First-principles data

revTPSS gives AlWTiHf₂N₅ (space group No. 44) an electronic DOS in a window of about ±0.2 eV centered on the Fermi energy of 0.372 states/eV per atom.
PET-OMat-S (machine-learned potential) predicts that intermetallic Ba₄Pt₂AuZn (space group No. 187) has a volume per atom of 40.3 Å³ per atom.
PET-OMat-S (machine-learned potential) predicts that Cd₃STe₂ (space group No. 44) has a Hill-averaged shear modulus G_H of 14.70 GPa, a VRH Young's modulus of 39.23 GPa, a ν_VRH of 0.335, a longitudinal wave speed c_L in a polycrystal of 3.342 km/s, a polycrystalline transverse sound velocity of 1.666 km/s and a Debye temperature from elastic constants of 174.1 K.
rev-vdW-DF2 predicts that HfSSe (space group Pm) has an E_form of -1.54 eV/atom.
GW (G₀W₀@r²SCAN) predicts that ZrTeSe₄ (space group No. 12) (biaxially strained by +3% in the (100) plane) has a calculated electronic band gap of 0.93 eV.
PBEsol gives intermetallic Mg₄Pt₂PdAu (space group No. 166) an electronic DOS in a window of about ±0.2 eV centered on the Fermi energy of 0.331 states/eV per atom, a c11 of 185.7 GPa, a c12 of 92.72 GPa, a c13 of 65.56 GPa, a c33 of 212.2 GPa and a c44 of 20.71 GPa.
HSE06 predicts that Sr2Se3 (space group P-1) has a volume per atom of 30.1 Å³ per atom.
HISS gives intermetallic Ag₃In₅ (space group No. 8) (remark: doubtful) an electronic DOS in a window of about ±0.2 eV centered on the Fermi energy of 0.286 states/eV per atom.
r²SCAN+rVV10 gives Pb2Sc2S3Po2 (space group P-3m1) a bulk elastic modulus of 38 GPa.
PBEsol gives the cobalt platinum palladium silicide CoPt₂PdSi₄ (space group No. 6) a mean Co-site bond distance (CN = 10) of 2.539 Å.
MACE-MPA-0 (machine-learned potential) gives the niobium titanium carbide Nb₄TiC₄ (space group No. 87) a Hill-averaged shear modulus G_H of 139.8 GPa, a VRH Young's modulus of 353.1 GPa, a c11 of 422.6 GPa, a c12 of 141.6 GPa, a c13 of 139.3 GPa and a c33 of 560.6 GPa.
HSE06 gives intermetallic Co₆GaAl₅ (space group No. 65) an electronic DOS in a window of about ±0.4 eV centered on the Fermi energy of 0.262 states/eV per atom.
vdW-DF gives the cobalt lithium silicide Co₂LiSi (space group No. 225) an E_form of -0.33 eV/atom.
MS0 gives In₃PAs₂ (space group No. 6) (Pm site ordering, fraction of unlike pairs = 44%) (remark: doubtful: the gap is so narrow that the bands may be inverted) an electron effective mass m* of 0.02 m_0.
PET-OMAD-S (machine-learned potential) predicts that the indium gallium aluminum nitride InGa₄AlN₆ (space group No. 143) has an E_form of -0.65 eV/atom.
r²SCAN+rVV10 predicts that C₆H₁₄N₈NiO₂ (space group No. 14) has an electron effective mass m* of 1.56 m_0.